First-principles data

Formula  Symmetry  Case  Theory  Remark  Result
copper nitride Cu3N  P6_322  -  PET-OMat-S (machine-learned potential)  -  lowest optical phonon at the zone centre (negative if imaginary) 48.27 cm⁻¹
NiPt2Ag3Bi6 intermetallic  R-3  -  r²SCAN  -  density 11.72 g/cm³; mean distance to the nearest neighbour 2.781 Å; lattice constant a 7.628 Å; lattice constant c 17.09 Å; mean distance from Pt to its 8 nearest neighbours 2.848 Å; mean distance from Ni to its 8 nearest neighbours 2.764 Å
barium calcium zinc sulfide BaCaZnS3  Cmcm  -  GGA-PBEsol  -  energy of formation -1.73 eV per atom
Sc2ZnSnO6  R3  -  r²SCAN  without LO-TO splitting  top optical phonon 650 cm⁻¹
ZrTa2MoB4  Pmm2  -  GGA-PBEsol  -  elastic Debye temperature 633.9 K
Mo3S5Te  Cm  -  HSE06+D3(BJ)  -  theoretical smallest direct gap 1.456 eV; hole mass (harmonic mean over directions) 0.705 m_e
Sn2Ge2Te3Se5  P1  -  HISS  -  volume 31.9 Å³ per atom
SrTa2S5O  Cm  uniaxially strained by +2% along [001]  GGA-PBEsol  doubtful  mean electronic relative permittivity 8.558; long-wavelength refractive index (mean over directions) 2.925